Simulation summary

Compound  Case  Functional  Remark  Result
Ru(10-11) surface with adsorbed 1,3-cyclohexadiene  0.93 nm² cell, chd: 1,3-cyclohexadiene  r²SCAN+rVV10//rev-vdW-DF2  not checked against measurements; at best metastable in rev-vdW-DF2  average binding energy per adsorbate at 1.1 per nm², with negative meaning bound -3.18 eV
an adlayer of chd on Ir(211)  1.82 nm² cell, chd: 1,3-cyclohexadiene  RPBE//rev-vdW-DF2  not checked against measurements; a forced packing, past saturation  average binding energy per adsorbate at 4.4 per nm², with negative meaning bound 0.82 eV
CO-covered Mo(111)  surface cell area 1.2 nm²  rev-vdW-DF2  -  average binding energy per adsorbate at 0.8 per nm², with negative meaning bound -2.03 eV; average binding energy per adsorbate at 3.3 per nm², with negative meaning bound -2.18 eV; average binding energy per adsorbate at 5.8 per nm², with negative meaning bound -2.18 eV; average binding energy per adsorbate at 7.5 per nm², with negative meaning bound -2.09 eV; average binding energy per adsorbate at 9.2 per nm², with negative meaning bound -1.97 eV; average binding energy per adsorbate at 11.6 per nm², with negative meaning bound -1.76 eV
CH3-covered Rh(211)  surface cell area 1.07 nm²  RPBE//rev-vdW-DF2  the surface itself rearranges; at best metastable in rev-vdW-DF2  average binding energy per adsorbate at 14.1 per nm², with negative meaning bound -0.68 eV
Al-terminated RuAl(100) with an adlayer of NH3  surface cell area 1.07 nm²  rev-vdW-DF2  not checked against measurements; at best metastable in rev-vdW-DF2; the program warned about an electronic state  average binding energy per adsorbate at 8.4 per nm², with negative meaning bound -0.55 eV